crystal  symmetry  system  theory  remark  result
reaction Al(hfac)Cl* → AlCl* + hfac* on Al-terminated θ-CuAl2(001)  -  hfac: hexafluoroacetylacetonate  RPBE//rev-vdW-DF2  this method puts whole depositions too far uphill; the surface itself rearranges  reaction energy (each species adsorbed separately) 0.45 eV
perovskite SrTiO3 with 1 Zr for Ti in 8 formula units  -  stress-free, space group R3, pseudocubic axes a ≤ b ≤ c, single domain at 0 K and fixed strain  PBEsol  the same calculation in r2SCAN+rVV10 missed its lab check; the cell is polar, so this may be a frozen ferroelectric's response; omits the quantum motion that keeps real SrTiO3 non-polar  lowest principal static permittivity 69.2; middle principal static permittivity 96.8; highest principal static permittivity 96.8
amorphous In-Ga-Zn oxide (In:Ga:Zn = 2:1:1)  -  O atom (neighbours Ga at 2.08 Å (which has 4 O), In at 2.10 Å (5 O), In at 2.14 Å (5 O), In at 2.35 Å (6 O); 2.44 Å from the defect) at an O vacancy holding two H (charge +1; as two H on metals; the missing O was bonded to 1 In, 1 Ga and 1 Zn; nearest metals Zn at 1.7 Å, Ga at 2.0 Å, In at 2.3 Å, Ga at 2.8 Å and Zn at 3.6 Å)  HSE06 on r2SCAN geometries  a learned potential made the glass; the structure isn't a minimum in HSE06; this form is never the stable one in HSE06  net s spin on the atom (in its PAW sphere) 0.003 electrons; net p spin on the atom (in its PAW sphere) 0.056 electrons
hydroxylated monoclinic ZrO2(-111), with 4.5 bridging OH per nm²  -  surface O atom (bonded to 4 Zr; 2.6 Å below the surface's top heavy atom; one of 6 alike)  r2SCAN on r2SCAN+rVV10 geometries  -  Bader charge of O (ground state) -1.33 e; Bader charge of O (with the core hole, counting its charge) -0.84 e; range of the initial-state O 1s shifts over the like atoms (highest less lowest) 0.06 eV
O vacancy near the interface of SiO₂ on Si₀.₇₅Ge₀.₂₅(001) strained to Si  -  0.9 Å into the Si0.75Ge0.25 from interface 1, total charge 0, reaction: Si-Si + HF → Si-F + H-Si  r2SCAN+rVV10  one path at one site in one model; not checked against measurements  reverse barrier 2.37 eV
reaction 3/2 [RhCl(CO)2]2(g) + 11/2 SiH4(g) → Rh3Si4(s) + 3/2 SiCl2(g) + 6 CO(g) + 11 H2(g)  -  -  r2SCAN+rVV10//rev-vdW-DF2  this method missed its lab check, putting depositions too far uphill  electronic reaction energy -0.51 eV; reaction free energy with each gas at 1 bar (200 °C) -7.97 eV; reaction free energy with each gas at 1 bar (300 °C) -9.36 eV; reaction free energy with each gas at 1 bar (400 °C) -10.77 eV
F in place of one Si atom 0.6 Å below the Si-terminated hexagonal MoSi2(10-11) surface  -  F relaxes off the site  r2SCAN+rVV10 on rescaled rev-vdW-DF2 geometries  the same calculation in rev-vdW-DF2 missed its lab check on pure metals; metastable, as a structure with a displaced host atom lies over 1 eV lower  substitution energy (F taken from gaseous HF minus ½ H2, Si returned to solid Si) 0.22 eV; segregation energy (from the like site 4.5 Å deep, negative if this site is favored) -3.03 eV
InAs(110) clean surface  -  reaction Ga(CH3)3(g) → Ga(CH3)2* + CH3* (dissociative adsorption; Ga(CH3)2 goes to the As atom and CH3 to the In atom) at two bonded surface atoms (bare In and bare As), cell cross-section 1.57 nm² parallel to the surface  r2SCAN+rVV10  this method missed its lab check on barriers  activation barrier (from the adsorbed state) 0.41 eV; transition-state energy (relative to the separated reactants) -0.65 eV; reverse barrier 0.50 eV; overall barrier (largest rise from any state to a later one) 0.41 eV
cubic In₂O₃  -  La interstitial defect (Laᵢ), in the lowest-lying minimum on its diffusion path  PBEsol  not checked against measurements  relaxation volume (charge +3, Fermi level at the valence band top) 22.3 Å³; relaxation volume (charge +3, Fermi level at the conduction band bottom) 38.2 Å³
amorphous indium gallium zinc oxide with an atomic ratio of In:Ga:Zn = 1:1:4  -  Zn atom (bonded to 4 O; 3.98 Å from the defect) at interstitial H (charge -1; as H on metal; nearest metals Zn at 1.6 Å, Zn at 1.7 Å, Zn at 2.9 Å, Ga at 3.2 Å and In at 3.5 Å)  r²SCAN  such values missed their lab check; a learned potential made the glass; usually not the lowest form at this charge; includes a lasting rearrangement of the glass  quadrupole coupling C_Q of ⁶⁷Zn 24.1 MHz; field-gradient asymmetry η 0.21
W at the Σ5 (001) twist grain boundary in bcc Mo  -  Γ = 1/0.99 atoms/nm²  PBEsol  the same calculation in r2SCAN missed its lab check  segregation energy from a substitutional site in bulk Mo (negative if bound) (most stable site) 0.03 eV
gaseous BMe(OH)2  -  name: dihydroxy(methyl)borane  ωB97M-V//ωB97X-D3(BJ)  not checked against measurements  vertical ionization energy 11.84 eV; adiabatic ionization energy 10.51 eV
P21/c-phase HfO₂ with an uncompensated oxygen-vacancy concentration of 1.56% of oxygen sites  -  fully relaxed Hf₃₂O₆₃ supercell  r2SCAN+rVV10  not checked against measurements  energy relative to the polar Pca21 phase -38.6 meV per formula unit
clean tungsten (110) surface  -  reaction Zr(NMe2)4 → C8H23N4Zr* + H* (by C-H scission; Zr(NMe2)4 = tetrakis(dimethylamido)zirconium) at a full inhibitor layer of aniline (bound by aniline → C6H6N* + ½ H2; 2.0 per nm²), 1.48 nm² supercell, gas pressure 10 Pa  transition-state theory on rev-vdW-DF2//r2SCAN+rVV10  not checked against measurements; with estimated vibrations  log10 of the reverse rate constant in s⁻¹ (250 °C) 4.7; log10 of the reaction probability per collision (250 °C) -7.2
monoclinic Al₇InN₈  Cm, no. 8  Ru incorporated on the Al sublattice (RuAl), ordered alloy, Wyckoff position 4b, coordinated by 4 N at an average distance of 1.90 Å  DD-RSH-CAM  -  emission width at 300 K (hole capture at charge 0) 0.61 eV
gas-phase ion-pair formation e⁻ + Hhfac → hfac⁺ (rearranged) + H⁻ + e⁻  -  parent molecule: hexafluoroacetylacetone (enol), hfac: the neutral radical of the hexafluoroacetylacetonato ligand  PBE0-D3(BJ)//ωB97X-D3(BJ)  not checked against measurements  thermochemical threshold energy at 0 K 13.60 eV
WCl5 adsorbed on Si(100)-(2×1), with one OH and one H on each dimer, and every OH on the same side of the row  -  coverage 0.85 per nm², intact  HSE06-D3//r2SCAN+rVV10  not checked against measurements  adsorption energy (negative if bound) -1.61 eV
gas-phase dissociative electron attachment e⁻ + Ru(allyl)I(CO) → Ru(allyl)(CO) + I⁻  -  -  B2GP-PLYP-D3(BJ)//ωB97X-D3(BJ)  not checked against measurements  thermochemical threshold energy at 0 K 0.22 eV
gas-phase dissociative electron attachment e⁻ + GeMe3(iPr) → GeMe3⁻ + iPr  -  -  r2SCAN-D4//ωB97X-D3(BJ)  not checked against measurements  thermochemical threshold energy at 0 K 1.69 eV
gas-phase reaction InCl₃ + CH₃OH → In(CH₃O)Cl₂ + HCl  -  -  ωB97X-D3(BJ)  -  reaction entropy at 298 K and 1 bar 5.3 J/(mol K); zero-point contribution to the reaction enthalpy -11.2 kJ/mol
zincblende GeSi  F4̄3m, no. 216  W interstitial defect (Wᵢ), ordered cell, neutral defect  PBEsol  from a small supercell, whose images affect the defect strongly; the force constants are rough  stretching force constant between W and Si (the 4 nearest Si) 6.2 eV/Å²; stretching force constant between W and Ge (the 6 nearest Ge) 2.9 eV/Å²
hexagonal GaN  P6₃mc, no. 186  IDB*-type inversion domain boundary on the (101̄0) plane, 2% in-plane biaxial compression  PBEsol on r2SCAN geometries  not checked against measurements  fault energy 397 mJ/m²
a-InGaZnO₄ (low density, 5.53 g/cc)  -  O atom (bonded to 1 In and 2 Ga; 3.73 Å from the defect) at interstitial H (charge -1; as H on metal; nearest metals Zn at 1.6 Å, Zn at 1.7 Å, Zn at 2.9 Å, Zn at 3.1 Å and In at 3.3 Å)  r²SCAN  not checked against measurements; a learned potential made the glass; usually not the lowest form at this charge; without the cell's charged background, about 0.2 eV higher per unit of positive charge; with the core hole its sign may differ  initial-state O 1s binding-energy shift (relative to its element's mean in the defect-free film) 0.25 eV; initial-state O 1s binding-energy shift (relative to the same atom without the defect) -0.05 eV
4H-CSi  -  vacancy–Si defect pair (VC–SiC), 4H polytype, charge +1, spin 1/2, on the quasi-cubic site of C and the quasi-cubic site of C, about C1 symmetry, nucleus: C with 4 Si at 1.86 to 1.90 Å, 3.78 Å from the atom with the most spin  r2SCAN on HSE06 geometries  in a test radical the isotropic part was over 25% off the all-electron value  isotropic ¹³C hyperfine coupling a 24.2 MHz; axial ¹³C hyperfine coupling b (A∥ = a + 2b) 5.26 MHz
the gas-phase reaction Al(iPr-amd)(CH3)2 → Al(CH3)2 + iPr-amd  -  iPr-amd: N,N'-diisopropylacetamidinate  a collision-limit estimate on ωB97M(2)//PBE0-D3(BJ) with Lindemann falloff  not checked against measurements  log10 of an upper bound on the rate constant in s⁻¹ (300 °C, in 100 Pa of N2) -26.5
non-crystalline Si₃N₄ with 4.3 surface NH₂ and 4.3 surface NH per square nanometer  -  reaction N-H* + Mo(NMe2)4 → N-Mo(NMe2)3* + HNMe2 (Mo(NMe2)4 = tetrakis(dimethylamido)molybdenum), 1.16 nm² supercell, gas pressure 10 Pa  transition-state theory on HSE06-D3(BJ)//r2SCAN+rVV10  r2SCAN+rVV10 missed its lab check on sticking probabilities; its edge-sharing tetrahedra may be unusually reactive; one patch of a glass that a learned potential made; the slab has a lower form  log10 of the reaction probability per collision (250 °C) -5.0
dried amorphous SiO₂ substrate with exposed, strained silicon sites and 1.4 × 10¹⁴ free OH groups per cm²  -  C atom (bonded to 2 H, C and S) of intact adsorbed EtSH, surface coverage 0.69 nm⁻²  r2SCAN ΔSCF on r2SCAN+rVV10 geometries  its lab check passed, but had no case like this; one small patch, and a learned potential made the glass; the surface is metastable, as it has a lower form; at best metastable, as a reacted form is lower  core-level C 1s binding energy (from the vacuum level of the adsorbate-free surface, calibrated to one measured line) 292.34 eV
OH- and H-passivated Ge(100)-2×1 (one of each per dimer, OH lining one side of the row and H the other)  -  Cl atom (no bond to the surface; accepting 2 H bonds from O) of reacted SiMe3Cl (split into C3H9Si (on O) and Cl (with no bond to the surface)), surface coverage 0.78 nm⁻²  HSE06 ΔSCF on r2SCAN+rVV10 geometries  its lab check passed, but had no case like this; other products may be lower  core-level Cl 2p3/2 binding energy (from the vacuum level of the adsorbate-free surface, calibrated to one measured line) 202.25 eV
RhCl₃* + H* → RhCl₂* + HCl* on Si-terminated RhSi(011) (MnP-type, b < a < c)  -  -  RPBE//rev-vdW-DF2  the saddle is only one stage's, and another may be higher; DFT didn't follow the whole path  activation barrier from the separately adsorbed reactants 0.88 eV
splitting of chemisorbed HCO into adsorbed CH and an oxygen adatom on Si-terminated NbSi₂(101̄2)  -  -  harmonic transition-state theory on RPBE//rev-vdW-DF2  -  log10 of the forward rate constant in s⁻¹ (200 °C) 9.8; log10 of the forward rate constant in s⁻¹ (300 °C) 10.4; log10 of the forward rate constant in s⁻¹ (400 °C) 10.9
incoming N atom adsorbed on Rh(111) with 13.9 F per nm² already on the surface  -  1.01 nm² of surface per periodic cell  r2SCAN+rVV10//rev-vdW-DF2  the same calculation in rev-vdW-DF2 missed its lab check on clean surfaces; the slab's lower magnetic state isn't used  formation energy (against NH3(g) and H2(g)) 2.01 eV; change in adsorption energy from the clean surface (positive if weaker) 1.66 eV
Nb(110) with 4.9 Cl/nm² on the terrace  -  etch step *NbOCl + *Cl → NbOCl2(g) (the Nb is an adatom, and takes Cl from the terrace), simulation cell with a 1.23 nm² cross-section parallel to the surface  rev-vdW-DF2//r2SCAN+rVV10  not checked against measurements; the saddle may be that of another motion  activation barrier 0.63 eV; reverse barrier (from the adsorbed products) 0.21 eV